Task: estimate the HSE06 result for Ba4 F4 Na4 S1 Se3 (No. 107).
Answer: computed band-gap energy 3.9 eV

Task: estimate the HISS result for a (100) film of Pt5 Ti1 (about 10 Å thick, with Ir for the outermost Pt).
Answer: computed band-gap energy 0.0 eV

Q: What does HSE06 give for the (10-10) surface of Cu1 Y1 Zn1 (No. 189) (18.3 Å film)?
A: The computed band-gap energy is 0.0 eV.

Q: What does PET-OMat-S (machine-learned potential) give for Cl6 Cs2 Na1 Ti1 (No. 225)?
A: The bulk modulus is 20 GPa.

Task: estimate the LDA result for Mg4Pd2GaAl (P-6m2).
Answer: mean density of states in a window of roughly ±0.2 eV centred on E_F 0.322 states/eV per atom

Q: What does r2SCAN give for the (100) surface of Ba2Bi (I4/mmm) (10.4 Å film)?
A: The mean density of states in a window of roughly ±0.2 eV centred on E_F is 0.567 states/eV per atom.

Q: What does HSE06 give for a neutral Ge monovacancy (site 2 of 3) in scandium digermanide (No. 15) (48-atom cell, Ge-rich) (remark: doubtful: it includes the strain energy of another functional's geometry)?
A: The defect formation enthalpy ΔH_f is 1.4 eV.

Task: estimate the r²SCAN+D3(BJ)-ATM result for NbVO5 (Pnma).
Answer: formation energy from the elements -2.7 eV per atom

Task: estimate the HSE06 result for the (110) surface of Ir5 Nb1 Ta4 (No. 123) (8.1 Å film) (remark: doubtful: it includes the strain energy of another functional's geometry).
Answer: surface energy σ 3.2 J/m²

Task: estimate the r²SCANh result for Cu1 P3 Si2 (No. 8).
Answer: atomic volume 18 Å³/atom

Task: estimate the PET-MAD-S 1.6 (machine-learned potential) result for Mg2LaSnGe (I4mm).
Answer: atomic volume 24 Å³/atom

Q: What does HISS give for Hf2 N7 Ti5 (No. 166)?
A: The mean density of states in a window of roughly ±0.4 eV centred on E_F is 0.300 states/eV per atom.

Task: estimate the HSE06 result for Y at the La position in Al1 La1 Zn1 (No. 129) (12.5% Y).
Answer: mean density of states in a window of roughly ±0.4 eV centred on E_F 0.614 states/eV per atom

Q: What does PBEsol give for the (110) surface of Ge1 Hg1 Sr2 (No. 225) (8.2 Å film)?
A: The work function φ is 3.1 eV.

Task: estimate the HSE06 result for the (010) surface of Sc2WBiO8 (Cmmm) (10.3 Å film).
Answer: computed band-gap energy 0.0 eV

Task: estimate the r2SCAN result for the (100) surface of HgZnS2 (Pna21) (10.2 Å film).
Answer: electron affinity χ 4.5 eV